{"formula": "cadmium beryllium selenide (CdBe₂Se₃)", "sg": "Fdd2, no. 43", "xc": "HSE06", "calculated minimum direct band gap [eV]": 3.38}